Computed values

FeNbF<sub>6</sub> (iron niobium fluoride) [#225], neutral vacant Nb site, simulation box of 32 atoms
functional: DFT (PBEsol)
density of states within about 0.4 eV of the Fermi level: 0.334 states/eV per atom
spin polarisation near the Fermi level: -52.92 %
net spin moment of the cell: 16.99 μB
largest spin moment on one atom: 3.588 μB

intermetallic MgHf<sub>2</sub>Zr [#99], Ca atom occupying a Mg lattice site, 1 of 9 replaced
functional: r2SCAN+SOC
density of states within about 0.4 eV of the Fermi level: 0.893 states/eV per atom

Fe<sub>4</sub>MnSi<sub>7</sub> (iron manganese silicide) [#139], mid pair
functional: rVV10
density of states within about 0.4 eV of the Fermi level: 0.434 states/eV per atom
spin polarisation near the Fermi level: 18.31 %
net spin moment of the cell: 7.915 μB
largest spin moment on one atom: 3.074 μB

Nb5Se4 [I4/m], Sn substituting for Nb (12-fold site), 1 in 15
functional: DFT (PBEsol)
density of states within about 0.4 eV of the Fermi level: 0.599 states/eV per atom

Pt<sub>2</sub>NiGe<sub>4</sub> (platinum nickel germanide) [#166]
functional: DFT (r2SCAN)
density of states within about 0.4 eV of the Fermi level: 0.351 states/eV per atom

intermetallic TiIrCo<sub>6</sub> [#123], Ag atom occupying an Ir lattice site, 1 of 4 replaced
functional: DFT (PBEsol)
density of states within about 0.4 eV of the Fermi level: 1.452 states/eV per atom
spin polarisation near the Fermi level: -15.82 %
net spin moment of the cell: 20.59 μB
largest spin moment on one atom: 1.017 μB

Ti6ZnBi [P-6m2], neutral Ti vacancy (site 2 of 2), 24-atom cell
functional: HISS
density of states within about 0.4 eV of the Fermi level: 0.651 states/eV per atom

ordered Ta<sub>0.5</sub>Nb<sub>0.5</sub>C [#129], neutral Nb-on-Ta antisite, simulation box of 32 atoms
functional: r2SCAN+SOC
density of states within about 0.4 eV of the Fermi level: 0.326 states/eV per atom

intermetallic RuPtAl<sub>2</sub> [#123], Pd atom occupying a Pt lattice site, 1 of 8 replaced
functional: optPBE-vdW
density of states within about 0.4 eV of the Fermi level: 0.205 states/eV per atom

BaRhCu2 [R3m]
functional: vdW-DF-cx
density of states within about 0.4 eV of the Fermi level: 0.570 states/eV per atom

intermetallic Y<sub>5</sub>Sn<sub>3</sub> [#193], Lu atom occupying an Y lattice site (15-fold site), 1 of 20 replaced
functional: hybrid DFT (HSE06)
density of states within about 0.4 eV of the Fermi level: 0.456 states/eV per atom

Hf2Zr2NbS10 [P-3m1], neutral S-on-Zr antisite, 45-atom cell
functional: SG4
density of states within about 0.4 eV of the Fermi level: 0.216 states/eV per atom

W<sub>3</sub>CrB<sub>4</sub> (tungsten chromium boride) [#1], Se atom occupying a B lattice site (site 4 of 4), 1 of 16 replaced
functional: DFT (PBEsol)
density of states within about 0.4 eV of the Fermi level: 0.451 states/eV per atom

Cu<sub>4</sub>GaGe (copper gallium germanide) [#12], neutral vacant Ga site, simulation box of 24 atoms
functional: DFT (PBEsol)
density of states within about 0.4 eV of the Fermi level: 0.292 states/eV per atom

Co2Ga3 [P-3m1]
functional: DFT (r2SCAN)
density of states within about 0.4 eV of the Fermi level: 0.754 states/eV per atom

Pd<sub>3</sub>HfTe<sub>7</sub>Se [#156], P atom occupying a Te lattice site (site 2 of 7), 1 of 21 replaced
functional: optB88-vdW
density of states within about 0.4 eV of the Fermi level: 0.449 states/eV per atom